Computed values

tetragonal VSiP [P4/nmm] / HSE06 / density of states within about 0.2 eV of the Fermi level 0.101 states/eV per atom
orthorhombic Cu2V [Immm] / r2SCAN / density of states within about 0.2 eV of the Fermi level 0.631 states/eV per atom / mean Fermi velocity 2.735 10⁵ m/s
rhombohedral Sn3SiC6 [R3m] / vdW-DF / density of states within about 0.2 eV of the Fermi level 0.193 states/eV per atom
MoPtAgAl [F-43m] / LDA (VWN) / density of states within about 0.2 eV of the Fermi level 1.227 states/eV per atom / mean Fermi velocity 2.056 10⁵ m/s / spin polarisation near the Fermi level 17.66 % / largest spin moment on one atom 0.580 μB
AgNi2VS4 [P-42m], +2% biaxial strain in the (001) plane, other dimensions held / v2-sregTM (remark: doubtful: the average over energy may be far from the value at the Fermi level itself, and can even change the other way) / density of states within about 0.2 eV of the Fermi level 0.577 states/eV per atom
tetragonal Ga2Cr5Ti [P-4m2] / MS-PBEl / density of states within about 0.2 eV of the Fermi level 0.659 states/eV per atom
monoclinic Cu3IrAg4 [C2/m] / vdW-DF-cx / density of states within about 0.2 eV of the Fermi level 0.403 states/eV per atom
tetragonal Co4MoNb5 [P4/mmm], on the lattice of Nb5MoRu4 / PBEsol (remark: doubtful: the cell isn't fully relaxed) / density of states within about 0.2 eV of the Fermi level 1.188 states/eV per atom / spin polarisation near the Fermi level -12.47 % / largest spin moment on one atom 1.554 μB